bilayer of α-In2Se3-type Ga2S3 (fourfold side down) with its upper layer shifted 5/12 of the cell's long diagonal from AbBcA AbBcA stacking, sites lettered from the bottom, anions in capitals, AbBcA BcCaB is at 1/3
functional: r2SCAN+rVV10
remark: not checked against measurements
energy relative to AbBcA BcCaB stacking: 7.99 meV per unit cell
van der Waals gap (distance between facing atomic planes): 3.213 angstrom
change in electrostatic potential from the bottom vacuum to the top vacuum: -3139.6 mV